Simulation summary

According to r2SCAN+rVV10, the (100) facet of tetragonal In$_2$CuSe$_4$ (No. 82) has a valence band maximum below the vacuum level of 4.91 eV. At the DFT (r2SCAN) level, Rb2MoO4 (C2/m) shows a net magnetization of 0.00 μB/atom.